According to r2SCAN-D4//ωB97X-D3(BJ), the ligand-exchange pathway from WBr5 + Si2H6 to WHBr4 + SiH3SiH2Br in the gas phase (remark: not checked against measurements; strong spin-orbit coupling is left out) has an enthalpy of the doublet transition state relative to the separated reactants at 298 K of 51.8 kJ mol⁻¹.

According to r²SCAN, substitutional F on the O site in amorphous In-Zn-O (In:Zn = 5:1) (charge -1, as a fluoride ion, with two electrons trapped near it, with F bonded to In at 2.13 Å, In at 2.15 Å, In at 2.51 Å) (remark: a learned potential made the glass; in a larger cell the conduction band may take its electrons) has a highest harmonic LVM wavenumber of the defect in a rigid host of 365 cm-1 and a net Bader charge of that fluorine atom of -0.79 e.

At the r²SCAN level, C$_{O}$–S$_{O}$ in alpha-quartz silicon dioxide (space group P3$_{2}$21, No. 154) (defect charge of 0) shows a Bader charge on a single O atom at 3.2 Å from the defect centre of -1.61 e, a Bader charge on a single Si atom at 3.4 Å from the defect centre of 3.06 e, a Bader charge on a single O atom at 3.5 Å from the defect centre of -1.62 e, a Bader charge on a single O atom at 3.6 Å from the defect centre of -1.62 e, a Bader charge on a single O atom at 3.9 Å from the defect centre of -1.62 e and a Bader charge on a single O atom at 4.0 Å from the defect centre of -1.61 e.

At the ωB97M-V//ωB97X-D3(BJ) level, the gas-phase DEA reaction SbO$_{2}$Cl + e⁻ → SbO$_{2}$ + Cl⁻ (remark: not checked against measurements) shows a thermochemical threshold E$_{th}$(0 K) of -1.16 eV.

At the ωB97M-V//ωB97X-D3(BJ) level, gaseous RuF2(CO)4 (name: tetracarbonyldifluororuthenium) shows a weight of Ru-centered 4d orbitals in the fragmented anion's excess-electron orbital of 46 %, a weight of C-centered 2p orbitals in the fragmented anion's excess-electron orbital of 18 %, a weight of C-centered 2s orbitals in the fragmented anion's excess-electron orbital of 14 %, a weight of O-centered 2p orbitals in the fragmented anion's excess-electron orbital of 8 %, a weight of F-centered 2p orbitals in the fragmented anion's excess-electron orbital of 8 % and a contribution from outside the free atoms' occupied shells to the added electron's orbital in the fragmented anion of 5 %.

At the rev-vdW-DF2 level, the Ti(C$_{6}$H$_{6}$)$_{2}$* → Ti(C$_{6}$H$_{6}$)* + C$_{6}$H$_{6}$* step on the Al-terminated (110) facet of γ-TiAl (remark: this method puts whole depositions too far uphill) shows a Δ$_{r}$E for separately adsorbed species of -1.50 eV.

At the PBE0-D3(BJ) level, the gas-phase reaction Lu(NH2)3 → Lu(NH2)2 + NH2 shows a Lu-N bond length to the leaving ligand in the reactant of 2.109 angstrom, a total Mayer-Wiberg bond order to the leaving ligand of 0.98, a compliance-based force constant of the bond that breaks of 249 N/m, a sum of Bader atomic charges over the leaving ligand in the reactant of -0.71 e and a vertical electronic dissociation energy (unrelaxed fragments) of 400 kJ mol⁻¹.

According to GGA-PBEsol, rutile TiO$_{2}$ with 2 La_Ti and 1 V_O per 8-f.u. cell ((001) epilayer, +2% biaxial strain, most stable atomic arrangement identified, sp. gr. P1) (remark: not checked against measurements; the rutile cell is partly reconstructed) has a calculated band gap of 2.60 eV.

At the RPBE on rescaled r2SCAN geometries level, the W_Cu–S_Cu defect pair in cubic copper (space group Fm$\bar{3}$m, No. 225) (108-atom host supercell) (remark: not checked against measurements; the interaction reaches far, so further shells and periodic images may matter; only an order of magnitude, with no vibrational entropy) shows a common logarithm of the equilibrium pair formation constant at 100 °C (pairs over the product of unbound solutes, each normalised per host atom, at infinite dilution) of 4.6 and a common logarithm of the equilibrium pair formation constant at 400 °C (pairs over the product of unbound solutes, each normalised per host atom, at infinite dilution) of 3.1.

At the RPBE//rev-vdW-DF2 level, AlBrI* → AlI* + Br* on Al/Sc-terminated Al$_{3}$Sc(111) shows an E$_{TS}$ − E$_{IS}$, with the adsorbed reactant as initial state of 0.12 eV.

At the rev-vdW-DF2 level, the band of the N-H stretch of weakly hydrogen-bonded NH bonded to three Al (6 modes per cell) on AlN(10$\bar{1}$0) fully covered with Al–OH and N–H groups (one adsorbate per top-layer Al or N) (0.9 nm² supercell) (remark: not checked against measurements) shows an out-of-plane IR intensity per cell of 100 km/mol.

According to HSE06 ΔSCF, an N atom (bonded to 3 Si at 1.69 to 2.14 Å; 2.7 Å from the defect's centre; 3.4 Å into the amorphous Si3N4 from the interface at the Ga face (0001) of GaN) at an N vacancy (charge -1; 3.7 Å into the amorphous Si3N4 from the interface at the Ga face (0001) of GaN) in a stack of GaN capped with Si$_{3}$N$_{4}$ on its polar surfaces (remark: atoms' shifts narrowly missed their lab check; one small model of the interface; includes a wider rearrangement of the stack; atoms move off their sites; includes this model's interface dipole; not converged with the cell's size) has an E$_{B}$(N 1s) − ⟨E$_{B}$⟩(N 1s inside defect-free GaN) of -1.36 eV.

At the HSE06 (relaxed in HSE06) + transition-state theory with r2SCAN prefactors level, interstitial H in amorphous In-Ga oxide (In:Ga = 1:5) (180-atom sample no. 1) (remark: a learned potential made the glass; the activation energy is too high, to judge by measurements) shows a log10 of the defect diffusion coefficient in cm²/s for charge state +1 at 100 °C of -20.4, a log10 of the defect diffusion coefficient in cm²/s for charge state +1 at 200 °C of -16.4, a log10 of the defect diffusion coefficient in cm²/s for charge state +1 at 300 °C of -13.7 and a log10 of the defect diffusion coefficient in cm²/s for charge state +1 at 400 °C of -11.9.

At the r2SCAN with HSE06 band edges level, Hf on Ga's site in CuAu-ordered GaAlAs2 (space group P-4m2) (an ordered alloy) (remark: this method missed its lab check on levels) shows a ZPL (h⁺ capture at q = 0) of 1.45 eV, a Franck–Condon shift for hole capture at charge 0 of 0.10 eV and a photoluminescence linewidth at room temperature for recombination of a valence-band hole with the defect in charge state 0 of 0.17 eV.

According to rev-vdW-DF2 on r2SCAN+rVV10 geometries, the reaction Si-CH3 + HBr → Si-Br + CH4 of one molecule with one Si-CH3 bond in organosilicate glass (SiCOH) with two methyl groups to three Si (modelled as Si27C18O45H54) (at the bond with the lowest transition state found) (remark: barely checked against measurements; the glass is a bond-switching model; probably about 0.2 eV too low, to judge by coupled cluster on molecules) has an activation energy relative to the molecule's lowest-energy state next to the bond of 1.51 eV.

According to ωB97X-D3(BJ), gaseous RhCl(CO)3⁺ (doublet, cation of: tricarbonylchlororhodium) has a maximum bond angle θ(C-Rh-Cl) of 180 °.

At the HSE level, Na$_{Mo}$ in 2H-molybdenum(IV) selenide (remark: a less sure level) shows a (−/0) CTL above the VBM of 0.33 eV, a (−/0) CTL below the CBM of 1.08 eV, a (2−/−) CTL above the VBM of 0.91 eV and a (2−/−) CTL below the CBM of 0.50 eV.

According to transition-state theory with Eckart tunneling on PBE0-D3(BJ)//ωB97X-D3(BJ), the gas-phase addition reaction of MoOCl$_{3}$ with HCl giving Mo(OH)Cl$_{4}$ (remark: not checked against measurements; may be far slower at low pressure) has a log₁₀ of the second-order rate constant (cm³ molecule⁻¹ s⁻¹) in the infinite-pressure limit at 100 °C of -19.3, a log₁₀ of the second-order rate constant (cm³ molecule⁻¹ s⁻¹) in the infinite-pressure limit at 200 °C of -18.2, a log₁₀ of the second-order rate constant (cm³ molecule⁻¹ s⁻¹) in the infinite-pressure limit at 300 °C of -17.5 and a log₁₀ of the second-order rate constant (cm³ molecule⁻¹ s⁻¹) in the infinite-pressure limit at 400 °C of -16.9.

At the transition-state theory with Eckart tunneling on ωB97M-V//ωB97X-D3(BJ) level, the vapor-phase conversion of WOF$_{4}$ and AlH$_{3}$ into WH(O)F$_{3}$ and AlH$_{2}$F by exchange of ligands (remark: not checked against measurements; in ωB97M-V at 300 °C it's limited by collisions, so only an upper bound; overstated, as the saddle lies below the reactants) shows a log10 per-collision reaction probability (HPL, 100 °C) of 0.0, a log10 per-collision reaction probability (HPL, 200 °C) of 0.0, a log10 per-collision reaction probability (HPL, 300 °C) of 0.0 and a log10 per-collision reaction probability (HPL, 400 °C) of 0.0.

According to G0W0 from r2SCAN + r2SCAN+rVV10 relaxation energies, Mn$_{Mo}$ in 2H-molybdenum(IV) sulfide (remark: a lower state may be missing; less sure for a partly filled d or f shell; not converged with the cell's size; not checked against measurements) has a (0/+) CTL above the VBM of 0.34 eV.

At the B2GP-PLYP-D3(BJ)//ωB97X-D3(BJ) level, the capture of a free electron by vapor-phase CF$_{3}$SF$_{5}$ with dissociation to SF$_{5}$⁻ + CF$_{3}$ (parent molecule: trifluoromethylsulfur pentafluoride) (remark: not checked against measurements) shows a thermochemical threshold E$_{th}$(0 K) of -1.42 eV.

According to RPBE//rev-vdW-DF2, C$_{6}$H$_{6}$/Mo$_{5}$Si$_{3}$(110) adlayer system with Si termination (1.68 nm² surface supercell) (remark: not checked against measurements) has a mean adsorption energy (per adsorbate, negative for favorable adsorption) at a surface density of 0.6 nm⁻² of 0.24 eV, a mean adsorption energy (per adsorbate, negative for favorable adsorption) at a surface density of 1.2 nm⁻² of 0.24 eV, a mean adsorption energy (per adsorbate, negative for favorable adsorption) at a surface density of 1.8 nm⁻² of 0.26 eV, a mean adsorption energy (per adsorbate, negative for favorable adsorption) at a surface density of 2.4 nm⁻² of 0.27 eV, a mean adsorption energy (per adsorbate, negative for favorable adsorption) at a surface density of 3.0 nm⁻² of 0.50 eV and a mean adsorption energy (per adsorbate, negative for favorable adsorption) at a surface density of 3.6 nm⁻² of 0.33 eV.

At the a collision-limit estimate on ωB97M(2)//PBE0-D3(BJ) level, the gas-phase reaction HfEt(OMe)3 → Hf(OMe)3 + Et (remark: not checked against measurements) shows a log10 of the upper-bound first-order rate constant (s⁻¹) in the high-pressure limit at 200 °C of -12.0, a log10 of the upper-bound first-order rate constant (s⁻¹) in the high-pressure limit at 300 °C of -6.2 and a log10 of the upper-bound first-order rate constant (s⁻¹) in the high-pressure limit at 400 °C of -2.1.

At the r2SCAN+rVV10 level, a vacuum-separated Hf$_{0.5}$Zr$_{0.5}$O$_{2}$ (001) slab containing 6 cation layers and constructed from the monoclinic structure (space group P21/c) (alternating Hf and Zr planes, 1 HF adsorbed per 27 Å² cell on each surface) (remark: not checked against measurements; sensitive to the arrangement of H) shows an average cation–OH bond length for OH coordinated to 2 cations on the higher-vacuum-level face of 2.17 angstrom and a mean net charge per OH from Bader analysis (bound to 2 cations, higher-vacuum-level face) of -0.69 e.